{"compound": "ZnHg4Se2Te3", "space_group": "I-4m2", "system": "on the lattice of CdHg4Se2Te3", "method": "r2SCAN meta-GGA", "mean distance to the nearest neighbour [Å]": 2.742, "mean distance from the Zn site to its 4 nearest neighbours [Å]": 2.709}
{"compound": "AuPt3", "space_group": "#47", "system": "constrained to the RhPt3 lattice", "method": "r2SCAN meta-GGA", "mean distance to the nearest neighbour [Å]": 2.728, "mean distance from the Au site to its 12 nearest neighbours [Å]": 2.773}
{"compound": "ScAgSeTe", "space_group": "#166", "system": "constrained to the YAgSeTe lattice", "method": "r2SCAN meta-GGA", "mean distance to the nearest neighbour [Å]": 2.819, "mean distance from the Sc site to its 7 nearest neighbours [Å]": 3.014}
{"compound": "VGaF6", "space_group": "#148", "system": "constrained to the NiGaF6 lattice", "method": "r2SCAN meta-GGA", "mean distance to the nearest neighbour [Å]": 1.888, "mean distance from the V site to its 6 nearest neighbours [Å]": 1.931}
{"compound": "ordered Sr0.5Ca0.5S", "space_group": "#166", "system": "biaxially strained by +3% in the (10-10) plane, cell otherwise fixed", "method": "r2SCAN meta-GGA", "mean distance to the nearest neighbour [Å]": 2.940, "shortest distance from S to its first shell of neighbours [Å]": 2.912, "longest distance from S to its first shell of neighbours [Å]": 3.061}
{"compound": "Ac2YTl3Te6", "space_group": "#12", "system": "biaxially strained by +2% in the (010) plane, cell otherwise fixed", "method": "HSE06 hybrid DFT", "mean distance to the nearest neighbour [Å]": 3.273, "shortest distance from Te to its first shell of neighbours [Å]": 3.139, "longest distance from Te to its first shell of neighbours [Å]": 3.742}
{"compound": "Ta3Nb4", "space_group": "#139", "system": "biaxially strained by -2.4% in the (001) plane, cell otherwise fixed", "method": "r2SCAN meta-GGA", "mean distance to the nearest neighbour [Å]": 2.813, "shortest distance from Ta to its first shell of neighbours [Å]": 2.816, "longest distance from Ta to its first shell of neighbours [Å]": 2.822}
{"compound": "ordered SnSe0.5Te0.5", "space_group": "#59", "system": "constrained to the Pb2SeTe lattice", "method": "r2SCAN meta-GGA", "mean distance to the nearest neighbour [Å]": 2.935, "mean distance from the Sn site to its 6 nearest neighbours [Å]": 3.200}
{"compound": "β-cristobalite-type germanium(IV) oxide", "space_group": "#122", "method": "r2SCAN meta-GGA", "remark": "doubtful: two programs disagree under PBEsol", "mean distance to the nearest neighbour [Å]": 1.748, "shortest distance from O to its first shell of neighbours [Å]": 1.748, "longest distance from O to its first shell of neighbours [Å]": 1.748}
{"compound": "Sc2TiInO", "space_group": "#123", "system": "constrained to the Sc2TiAlO lattice", "method": "r2SCAN meta-GGA", "mean distance to the nearest neighbour [Å]": 2.292, "mean distance from the In site to its 12 nearest neighbours [Å]": 3.033}
{"compound": "YIn2S3", "space_group": "P-3m1", "system": "on the lattice of YSc2S3", "method": "DFT (PBEsol)", "mean distance to the nearest neighbour [Å]": 2.608, "mean distance from the In site to its 6 nearest neighbours [Å]": 2.627}
{"compound": "InGa3PAs3", "space_group": "R3m", "system": "+3% uniaxial strain along [1-100], other dimensions held", "method": "r2SCAN meta-GGA", "mean distance to the nearest neighbour [Å]": 2.474, "shortest distance from As to its first shell of neighbours [Å]": 2.452, "longest distance from As to its first shell of neighbours [Å]": 2.588}
{"compound": "La2Ag4ZnIn3", "space_group": "#38", "system": "[100], [010] shear strain component = +6.75%", "method": "r2SCAN meta-GGA", "mean distance to the nearest neighbour [Å]": 2.770, "shortest distance from La to its first shell of neighbours [Å]": 3.368, "longest distance from La to its first shell of neighbours [Å]": 4.241}
{"compound": "Zr2AuAg", "space_group": "#65", "system": "constrained to the Zr2AuZn lattice", "method": "r2SCAN meta-GGA", "mean distance to the nearest neighbour [Å]": 2.893, "mean distance from the Ag site to its 12 nearest neighbours [Å]": 3.004}
{"compound": "zinc silicon nitride", "space_group": "#122", "system": "biaxially strained by +1% in the (001) plane, cell otherwise fixed", "method": "r2SCAN meta-GGA", "mean distance to the nearest neighbour [Å]": 1.831, "shortest distance from N to its first shell of neighbours [Å]": 1.755, "longest distance from N to its first shell of neighbours [Å]": 1.755}
{"compound": "Ga4AlP3Sb2", "space_group": "#160", "system": "constrained to the Ga4AlAs3Sb2 lattice", "method": "r2SCAN meta-GGA", "mean distance to the nearest neighbour [Å]": 2.476, "mean distance from the P site to its 4 nearest neighbours [Å]": 2.480}
{"compound": "Ge3C", "space_group": "R-3m", "system": "on the lattice of Si3C", "method": "DFT (PBEsol)", "mean distance to the nearest neighbour [Å]": 2.025, "mean distance from the Ge site to its first shell of neighbours [Å]": 2.122}
{"compound": "SnSiC", "space_group": "#8", "system": "constrained to the GeSiC lattice", "method": "r2SCAN meta-GGA", "mean distance to the nearest neighbour [Å]": 1.827, "mean distance from the Sn site to its first shell of neighbours [Å]": 2.132}
{"compound": "Al5C3N", "space_group": "#186", "system": "biaxially strained by +3% in the (10-10) plane, cell otherwise fixed", "method": "r2SCAN meta-GGA", "mean distance to the nearest neighbour [Å]": 1.955, "shortest distance from Al to its first shell of neighbours [Å]": 1.877, "longest distance from Al to its first shell of neighbours [Å]": 2.215}
{"compound": "RbTlTeSe4", "space_group": "#8", "system": "constrained to the KTlTeSe4 lattice", "method": "r2SCAN meta-GGA", "mean distance to the nearest neighbour [Å]": 2.719, "mean distance from the Rb site to its 10 nearest neighbours [Å]": 3.557}
{"compound": "Zr3Mg", "space_group": "#47", "system": "constrained to the Zr3Zn lattice", "method": "DFT (PBEsol)", "mean distance to the nearest neighbour [Å]": 2.975, "mean distance from the Mg site to its 12 nearest neighbours [Å]": 3.056}
{"compound": "HgSiAsH", "space_group": "#156", "system": "constrained to the HgSiPH lattice", "method": "r²SCAN+rVV10", "mean distance to the nearest neighbour [Å]": 2.065, "mean distance from the As site to its 3 nearest neighbours [Å]": 2.306}
{"compound": "Cu6MgAl", "space_group": "Fm-3m", "system": "on the lattice of Pt6MgAl", "method": "r2SCAN meta-GGA", "mean distance to the nearest neighbour [Å]": 2.762, "mean distance from the Cu site to its 12 nearest neighbours [Å]": 2.762}
{"compound": "zinc monosulfide", "space_group": "#160", "system": "biaxially strained by +4.5% in the (0001) plane, cell otherwise fixed", "method": "HSE06 hybrid DFT", "mean distance to the nearest neighbour [Å]": 2.388, "shortest distance from S to its first shell of neighbours [Å]": 2.387, "longest distance from S to its first shell of neighbours [Å]": 2.433}
{"compound": "RuNiMgGa", "space_group": "#216", "system": "constrained to the RuNiZnGa lattice", "method": "r2SCAN meta-GGA", "mean distance to the nearest neighbour [Å]": 2.539, "mean distance from the Mg site to its 8 nearest neighbours [Å]": 2.539}
{"compound": "Rb3La3S3Te2Se", "space_group": "#8", "system": "constrained to the K3La3S3Te2Se lattice", "method": "r2SCAN meta-GGA", "mean distance to the nearest neighbour [Å]": 3.061, "mean distance from the Rb site to its 6 nearest neighbours [Å]": 3.418}
{"compound": "SrInGeH", "space_group": "P3m1", "system": "on the lattice of SrInSnH", "method": "HSE06 hybrid DFT", "mean distance to the nearest neighbour [Å]": 2.355, "mean distance from the Ge site to its 3 nearest neighbours [Å]": 2.789}
{"compound": "CaSn2", "space_group": "#164", "system": "under uniaxial strain of +4.5% in the [11-20] direction, other dimensions fixed", "method": "r2SCAN meta-GGA", "mean distance to the nearest neighbour [Å]": 3.018, "shortest distance from Ca to its first shell of neighbours [Å]": 3.251, "longest distance from Ca to its first shell of neighbours [Å]": 3.333}
{"compound": "Ca2ZnO3", "space_group": "Immm", "system": "on the lattice of Sr2ZnO3", "method": "HSE06 hybrid DFT", "mean distance to the nearest neighbour [Å]": 2.153, "mean distance from the Ca site to its 7 nearest neighbours [Å]": 2.608}
{"compound": "ZnHgTi2O6", "space_group": "#146", "system": "under uniaxial strain of +2.4% in the [0001] direction, other dimensions fixed", "method": "r2SCAN meta-GGA", "mean distance to the nearest neighbour [Å]": 1.939, "shortest distance from Ti to its first shell of neighbours [Å]": 1.880, "longest distance from Ti to its first shell of neighbours [Å]": 2.108}
{"compound": "A15 trichromium silicide", "system": "biaxially strained by -3% in the (111) plane, cell otherwise fixed", "method": "r2SCAN meta-GGA", "mean distance to the nearest neighbour [Å]": 2.256, "shortest distance from Si to its first shell of neighbours [Å]": 2.436, "longest distance from Si to its first shell of neighbours [Å]": 2.473}
{"compound": "Ti3Pt", "space_group": "Pm-3n", "system": "+3% shear strain between [001] and [110]", "method": "r2SCAN meta-GGA", "mean distance to the nearest neighbour [Å]": 2.577, "shortest distance from Ti to its first shell of neighbours [Å]": 2.511, "longest distance from Ti to its first shell of neighbours [Å]": 3.110}